DFT results

r2SCAN+rVV10 run on Mn1 P1 V1 (space group P4/nmm), (112) face finished: vacuum work function = 4.33 eV